r2SCAN predicts that a $\mathrm{V_{Hf}}$-$\mathrm{W_{Hf}}$ pair in monoclinic HfO$_{2}$ in P2$_{1}$/c, monoclinic (charge -2, atom: O with 2 Hf at 1.93 to 2.00 Å, 2.1 Å from the defect) has a QTAIM atomic charge of O in the ground state of -1.19 e and a change in O Bader charge relative to the perfect crystal of 0.10 e.
r2SCAN on r2SCAN+rVV10 geometries gives a surface O atom (bonded to H and Si, and to Al of the adsorbate; donating an H bond to O; level with the adsorbate-free surface's top heavy atom) beside intact adsorbed AlEt3 on α-cristobalite SiO$_{2}$(101) surface with 4.9 single silanol groups per nm² (surface coverage 0.61 nm⁻²) an atoms-in-molecules (AIM) charge on O in the ground state of -1.55 e and a Bader atomic charge q(O) in the core-hole final state, hole charge counted of -0.94 e.